FeSr₂H₆ in Fm3̄m, No. 225, neutral Fe self-interstitial, 36-atom host supercell
functional: r²SCAN+rVV10
remark: doubtful: the moment doesn't fit the electron count, so bands are partly filled on this k-mesh
net spin moment of the cell: 2.671 μB
largest spin moment on one atom: 2.136 μB

Nb₂CAs MAX phase, neutral C vacancy defect, 32-atom host supercell
functional: rSCAN
density of states within about 0.4 eV of the Fermi level: 0.331 states/eV per atom